First-principles data

Q: What does r²SCAN give for monoclinic Na1 O8 Rb2 (No. 12)?
A: The magnetic moment is 0.45 μB/atom.